[PBEsol] Ni₂GeO₄F₂ (Pnma): volume = 10.2 Å³/atom
[PET-OMAD-S (machine-learned potential)] Si₇Ge (Cm): volume = 20.3 Å³/atom
[PBE] RuB₄ (Pnnm), external pressure of 6 GPa: volume = 8.1 Å³/atom
[PBE] Mo₃Cr₃C₄ (Amm2): volume = 9.9 Å³/atom